Simulation summary

Within r²SCAN, InGaZnO4 (R3m) with Sn on 4% of the In sites (4.9×10²⁰ cm⁻³) (crystal with Ga and Zn in separate layers, periodic array of neutral dopants, at the undoped r2SCAN lattice, no spin-orbit coupling) (remark: the same calculation in HSE06 missed its lab check) is found to have an EF − EV of 2.478 eV, a doping-induced increase in optical bandgap of 0.736 eV, an optical effective mass of electrons m*_opt of 0.357 m₀ and a ħω_p of 1.38 eV.

Within TASK on r²SCAN geometries, Si-doped InGaZnO4 (R3m, 6.25% of Ga sites, 7.7×10²⁰ cm⁻³) (layered Ga/Zn ordering, periodically repeated neutral impurities, r2SCAN lattice of the pure host crystal, spin-orbit coupling not included) (remark: the same calculation in HSE06 missed its lab check) is found to have an EF − EV of 3.571 eV, a doping-induced increase in optical bandgap of 0.903 eV, an optical effective mass of electrons m*_opt of 0.401 m₀ and a ħω_p of 1.62 eV.

silicon-doped P6₃mc GaN with 1.39% substitution on the gallium sublattice (6.1×10²⁰ dopant atoms/cm³) (periodic neutral impurities, r2SCAN lattice of the undoped host, spin-orbit coupling neglected) was studied in LAK on r²SCAN geometries (remark: the same calculation in HSE06 missed its lab check), where its EF − EV equals 3.619 eV, its doping-induced increase in optical bandgap equals 1.041 eV, its optical effective mass of electrons m*_opt equals 0.374 m₀ and its ħω_p equals 1.50 eV.

Within LAK on r²SCAN geometries, Ia-3 In2O3 with 4.8×10²⁰ Sn atoms/cm³ occupying 1.56% of the In positions (ordered neutral dopants, site CN = 6 (O neighbors), undoped-host lattice (r2SCAN), site sym. -3, w/o SOC) (remark: the same calculation in HSE06 missed its lab check; another form is close in energy, and other methods may prefer it) is found to have an EF − EV of 2.701 eV, a doping-induced increase in optical bandgap of 0.792 eV, an optical effective mass of electrons m*_opt of 0.335 m₀ and a ħω_p of 1.40 eV.

P-doped SiGe (F-43m, 2.2×10²⁰ cm⁻³, 0.926% of Si sites substituted) (ordered alloy phase, periodic dopants in the neutral charge state, undoped r2SCAN lattice vectors, spin-orbit effects omitted) was studied in r²SCAN (remark: the same calculation in HSE06 missed its lab check), where its EF − EV equals 0.868 eV, its optical effective mass of electrons m*_opt equals 0.324 m₀ and its ħω_p equals 0.961 eV.

GaN (P63mc) with Si on 2.08% of the Ga sites (9.2×10²⁰ cm⁻³) (periodic array of neutral dopants, at the undoped r2SCAN lattice, no spin-orbit coupling) was studied in TASK on r²SCAN geometries (remark: the same calculation in HSE06 missed its lab check), where its EF − EV equals 4.111 eV, its doping-induced increase in optical bandgap equals 1.290 eV, its optical effective mass of electrons m*_opt equals 0.410 m₀ and its ħω_p equals 1.76 eV.

Within LAK on r²SCAN geometries, InAs (F-43m) with Se on 3.7% of the As sites (6.6×10²⁰ cm⁻³) (periodic array of neutral dopants, at the undoped r2SCAN+rVV10 lattice, no spin-orbit coupling) (remark: the same calculation in HSE06 missed its lab check; the sampled k-points may miss some valleys) is found to have an EF − EV of 1.786 eV, a doping-induced increase in optical bandgap of 1.317 eV, an optical effective mass of electrons m*_opt of 0.258 m₀ and a ħω_p of 1.88 eV.

niobium-doped SnO2 (space group P42/mnm) with 6.25% of the tin substituted (1.7×10²¹ dopant atoms/cm³) (periodic neutral impurities, r2SCAN lattice of the undoped host, spin-orbit coupling neglected) was studied in r²SCAN (remark: the same calculation in HSE06 missed its lab check; dopant states pin the Fermi level, so the carrier count is an estimate), where its EF − EV equals 2.632 eV and its doping-induced increase in optical bandgap equals 0.934 eV.

Within LAK on r²SCAN geometries, Te-doped GaAs (F-43m, 6.25% of As sites substituted, 1.4×10²¹ cm⁻³) (periodic neutral impurities, r2SCAN lattice of the undoped host, spin-orbit coupling neglected) (remark: the same calculation in HSE06 missed its lab check; the sampled k-points may miss some valleys) is found to have an EF − EV of 2.104 eV, a doping-induced increase in optical bandgap of 0.757 eV, an optical effective mass of electrons m*_opt of 0.250 m₀ and a ħω_p of 2.75 eV.

Within TASK on r²SCAN geometries, 4H-SiC (P63mc) at a substitutional P doping level of 3.8×10²⁰/cm³ (0.781% of C lattice sites) (neutral dopant in a periodic supercell, quasi-cubic site with 4 Si neighbors, undoped r2SCAN lattice parameters, 3m site symmetry, without SOC) (remark: the same calculation in HSE06 missed its lab check; another form is close in energy, and other methods may prefer it) is found to have an EF − EV of 3.140 eV, an optical effective mass of electrons m*_opt of 0.396 m₀ and a ħω_p of 1.15 eV.

Within TASK on r²SCAN geometries, In2O3 (Ia-3) with Ge on 3.12% of the In sites (9.5×10²⁰ cm⁻³) (periodic array of neutral dopants, site beside 6 O, at the undoped r2SCAN lattice, site symmetry -3, no spin-orbit coupling) (remark: the same calculation in HSE06 missed its lab check; another form is close in energy, and other methods may prefer it) is found to have an EF − EV of 3.641 eV, a doping-induced increase in optical bandgap of 0.986 eV, an optical effective mass of electrons m*_opt of 0.398 m₀ and a ħω_p of 1.82 eV.

Si-doped InP (F-43m, 3.1×10²⁰ cm⁻³, 1.56% of In sites substituted) (regular array of uncharged dopant atoms, r2SCAN+rVV10-optimized cell of the undoped host, spin-orbit effects omitted) was studied in r²SCAN (remark: the same calculation in HSE06 missed its lab check; the Fermi level is uncertain; the sampled k-points may miss some valleys), where its EF − EV equals 1.873 eV and its doping-induced increase in optical bandgap equals 0.871 eV.

Within LAK on r²SCAN geometries, ZnO (space group P63mc) doped with 1.2×10²¹ cm⁻³ Ga (2.78% of the Zn sublattice) (periodic neutral impurities, r2SCAN lattice of the undoped host, spin-orbit coupling neglected) (remark: the same calculation in HSE06 missed its lab check) is found to have an EF − EV of 2.589 eV, a doping-induced increase in optical bandgap of 1.262 eV, an optical effective mass of electrons m*_opt of 0.469 m₀ and a ħω_p of 1.86 eV.

Within LAK on r²SCAN geometries, Si3Ge (P-4m2) with P on 1.56% of the Ge sites (1.9×10²⁰ cm⁻³) (ordered alloy, periodic array of neutral dopants, at the undoped r2SCAN lattice, no spin-orbit coupling) (remark: the same calculation in HSE06 missed its lab check; the sampled k-points may miss some valleys) is found to have an EF − EV of 1.108 eV, an optical effective mass of electrons m*_opt of 0.451 m₀ and a ħω_p of 0.759 eV.

Si-doped InP (F-43m, 6.1×10²⁰ cm⁻³, 3.12% of In sites substituted) (regular array of uncharged dopant atoms, r2SCAN+rVV10-optimized cell of the undoped host, spin-orbit effects omitted) was studied in HSE06 on r²SCAN geometries (remark: this method missed its lab check; the Fermi level is uncertain; the sampled k-points may miss some valleys), where its EF − EV equals 2.302 eV and its doping-induced increase in optical bandgap equals 1.013 eV.

monoclinic β-Ga2O3 (C2/m) with 2.5% of the Ga atoms replaced by Ge (9.5×10²⁰ cm⁻³) (ordered array of neutral impurities, 4 nearest-neighbor O, pure host's r2SCAN lattice, local symmetry Cs, spin-orbit coupling neglected) was studied in r²SCAN (remark: the same calculation in HSE06 missed its lab check; another form is close in energy, and other methods may prefer it), where its EF − EV equals 3.926 eV, its doping-induced increase in optical bandgap equals 0.968 eV, its optical effective mass of electrons m*_opt equals 0.427 m₀ and its ħω_p equals 1.75 eV.

InGaZnO4 (R3m) containing 1.4×10²¹ cm⁻³ of Sn_Ga defects (11.1% of Ga sites) (layered Ga/Zn ordering, periodically repeated neutral impurities, r2SCAN lattice of the pure host crystal, spin-orbit coupling not included) was studied in LAK on r²SCAN geometries (remark: the same calculation in HSE06 missed its lab check), where its EF − EV equals 3.119 eV, its doping-induced increase in optical bandgap equals 1.152 eV, its optical effective mass of electrons m*_opt equals 0.471 m₀ and its ħω_p equals 2.00 eV.

P-doped SiGe (F-43m, 3.7×10²⁰ cm⁻³, 1.56% of Ge sites substituted) (ordered alloy phase, periodic dopants in the neutral charge state, undoped r2SCAN lattice vectors, spin-orbit effects omitted) was studied in TASK on r²SCAN geometries (remark: the same calculation in HSE06 missed its lab check), where its EF − EV equals 1.217 eV, its optical effective mass of electrons m*_opt equals 0.336 m₀ and its ħω_p equals 1.23 eV.

Within r²SCAN, 4H-SiC (P63mc) at a substitutional N doping level of 3.8×10²⁰/cm³ (0.781% of C lattice sites) (neutral dopant in a periodic supercell, hexagonal site with 4 Si neighbors, undoped r2SCAN lattice parameters, 3m site symmetry, without SOC) (remark: the same calculation in HSE06 missed its lab check; another form is close in energy, and other methods may prefer it) is found to have an EF − EV of 2.789 eV, an optical effective mass of electrons m*_opt of 0.428 m₀ and a ħω_p of 1.10 eV.

N-doped 3C-SiC (F-43m, 4.5×10²⁰ cm⁻³, 0.926% of C sites substituted) (periodic neutral impurities, r2SCAN lattice of the undoped host, spin-orbit coupling neglected) was studied in r²SCAN (remark: the same calculation in HSE06 missed its lab check), where its EF − EV equals 2.007 eV, its optical effective mass of electrons m*_opt equals 0.328 m₀ and its ħω_p equals 1.37 eV.

Within HSE06 on r²SCAN geometries, 3C-SiC (space group F-43m) doped with 1.8×10²¹ cm⁻³ As occupying 3.7% of the Si sites (periodic neutral impurities, r2SCAN lattice of the undoped host, spin-orbit coupling neglected) (remark: this method missed its lab check) is found to have an EF − EV of 2.891 eV, an optical effective mass of electrons m*_opt of 0.369 m₀ and a ħω_p of 2.59 eV.

Within LAK on r²SCAN geometries, monoclinic β-Ga2O3 (C2/m) with 2.5% of the Ga atoms replaced by Sn (9.5×10²⁰ cm⁻³) (r2SCAN cell dimensions of the dopant-free crystal, periodic neutral dopants on 6-coordinate sites with O ligands, spin-orbit effects excluded) (remark: the same calculation in HSE06 missed its lab check) is found to have an EF − EV of 4.212 eV, a doping-induced increase in optical bandgap of 0.970 eV, an optical effective mass of electrons m*_opt of 0.428 m₀ and a ħω_p of 1.75 eV.

Si3Ge in the P-4m2 structure with 2.08% substitution of Si by Sb (7.5×10²⁰ cm⁻³) (ordered alloy, periodic array of neutral dopants, site beside 2 Si and 2 Ge, at the undoped r2SCAN lattice, site symmetry mm2, no spin-orbit coupling) was studied in HSE06 on r²SCAN geometries (remark: this method missed its lab check; another form is close in energy, and other methods may prefer it; the sampled k-points may miss some valleys), where its EF − EV equals 1.263 eV, its optical effective mass of electrons m*_opt equals 0.430 m₀ and its ħω_p equals 1.55 eV.

Within HSE06 on r²SCAN geometries, β-phase Ga2O3 (C2/m) at a doping level of 1.6×10²¹ cm⁻³ (Si substituting for 4.17% of the Ga atoms) (ordered array of neutral impurities, 4 nearest-neighbor O, pure host's r2SCAN lattice, local symmetry Cs, spin-orbit coupling neglected) (remark: this method missed its lab check) is found to have an EF − EV of 5.397 eV, a doping-induced increase in optical bandgap of 1.272 eV, an optical effective mass of electrons m*_opt of 0.455 m₀ and a ħω_p of 2.19 eV.